{"compound": "Ruddlesden-Popper Sr2HfO4", "space_group": "I4/mmm, no. 139", "system": "temperature: 300", "method": "self-consistent phonons (a learned potential corrected by PBEsol, on DFT's structure as the potential relaxed it when warm)", "lowest static phonon frequency in the superlattice at room temperature (SCPH, PBEsol-corrected potential) [cm-1]": -51, "static frequency of the softest cell-doubling phonon at room temperature (SCPH, PBEsol-corrected potential) [cm-1]": -51, "static SCPH frequency of the lowest Γ-point optical mode at room temperature with a PBEsol-corrected potential [cm-1]": 91, "anharmonicity measure σ at room temperature including zero-point motion (SCPH, PBEsol-corrected potential)": 0.39, "atomic volume at room temperature from SCPH with a PBEsol-corrected machine-learning potential [Å^3/atom]": 15.19, "SCPH phonon stabilisation temperature with an interatomic potential corrected to PBEsol [K]": 1160}
{"compound": "KNiF6", "space_group": "R-3m, no. 166", "method": "r²SCAN+U", "highest magnetic moment on any atom [μ_B]": 2.33, "saturation magnetization [T]": 0.53}
{"compound": "Li3Ru6Zn2P6", "space_group": "I4mm, no. 107", "method": "r²SCAN", "formation energy [eV/atom]": -0.6}
{"compound": "SrHg2ZnO4", "space_group": "I4/mcm", "method": "r²SCAN", "theoretical bandgap energy [eV]": 2.0}
{"compound": "potassium ferrite", "space_group": "P2_12_12_1, no. 19", "method": "r²SCAN+U+rVV10", "mass density [g/cm^3]": 3.44}
{"compound": "Tl3OI", "space_group": "Pnma, no. 62", "method": "HSE", "theoretical bandgap energy [eV]": 1.5}
{"compound": "ZnNiCo3O8", "space_group": "P-1, no. 2", "method": "r²SCAN+U", "average volume per atom [Å^3/atom]": 10}
{"compound": "ScRuRhSb", "space_group": "F-43m, no. 216", "method": "r²SCAN", "magnetic moment per atom [Bohr magnetons per atom]": 0.2}
{"compound": "Fe4O5(OH)3", "space_group": "Pm", "method": "r²SCAN+U", "magnetic moment per atom [Bohr magnetons per atom]": 0.1}
{"compound": "Mg2HgTl", "space_group": "P63/mmc", "method": "r²SCAN", "formation energy [eV/atom]": -0.1}
{"compound": "La3SbSe2", "space_group": "P63/mmc", "system": "element: F", "method": "r²SCAN+rVV10", "average F binding energy at interstitial sites [eV/atom]": 5.52, "ΔV/V0 on F insertion [%]": 3.2, "fluorine atoms accommodated per host formula unit": 1, "E_hull of the F-filled phase (that phase excluded from the hull) [meV/atom]": 37, "mean fluorine binding energy in the F-filled host [eV]": 5.52}
{"compound": "CsAuCl2", "space_group": "P6_3/mmc, no. 194", "method": "HSEsol", "theoretical direct band gap [eV]": 5.01, "theoretical fundamental gap including spin–orbit effects [eV]": 4.75, "mass density [g/cm^3]": 3.50, "energy relative to competing phases [meV/atom]": 36}
{"compound": "Rb2CuP3S9", "space_group": "P-1, no. 2", "method": "HSEsol", "formation energy [eV/atom]": -0.6}
{"compound": "MoOsSi", "space_group": "Pnma", "system": "no spin", "method": "r²SCAN", "modulus of elasticity in shear [GPa]": 99, "Young modulus [GPa]": 266}
{"compound": "TiMnSn", "space_group": "P4/nmm", "method": "r²SCAN", "formation energy [eV/atom]": -0.2}
{"compound": "CdMnOF2", "space_group": "I2_12_12_1, no. 24", "method": "r²SCAN", "magnetic moment per atom [Bohr magnetons per atom]": 0.0}